LiCu3MnTeO6 (#5), start: HSE06 / spin-polarised G0W0 from HSE06 / HSE06+G0W0 offset of the lowest empty d level above the conduction band minimum: 3.28 eV
FeMo3O6 (#146), start: HSE06 / spin-polarised G0W0 from HSE06 / HSE06+G0W0 offset of the lowest empty d level above the conduction band minimum: 0.00 eV
Li7Nb2O9 (#2), start: HSE06 / spin-polarised G0W0 from HSE06 / HSE06+G0W0 offset of the lowest empty d level above the conduction band minimum: 2.54 eV
V3MoO6 (#146) / spin-polarised G0W0 from HSE06 / HSE06+G0W0 offset of the lowest empty d level above the conduction band minimum: 0.00 eV